formula, space group, theory, result
beta-B3H12Y, -, r²SCAN shifted to the HSE06 gap, "static refractive index n(0) 1.62; optical dielectric constant 2.64; index of refraction at 589 nm 1.65; Abbe number Vd 34; E_onset (direct absorption, α = 1/μm) 5.89 eV; calculated E_onset − Eg 0.00 eV"
Rb4FeS4, P42/nmc, r²SCAN+rVV10 shifted to the HSE06 gap, "static refractive index n(0) 2.31; optical dielectric constant 5.33; index of refraction at 589 nm 2.01; Δn (long-wavelength limit) 0.258; 589 nm birefringence 0.114; E_onset (direct absorption, α = 1/μm) 0.83 eV"
PbCo3(P2O7)2, P21/c, r²SCAN+U shifted to the HSE06 gap, static refractive index n(0) 1.77; optical dielectric constant 3.12; index of refraction at 589 nm 1.79; Δn (long-wavelength limit) 0.028; 589 nm birefringence 0.030; Abbe number Vd 52
CLi3O7PZn, "P21, No. 4", r²SCAN shifted to the HSE06 gap, static refractive index n(0) 1.60; optical dielectric constant 2.57; index of refraction at 589 nm 1.62; Δn (long-wavelength limit) 0.072; 589 nm birefringence 0.074; Abbe number Vd 73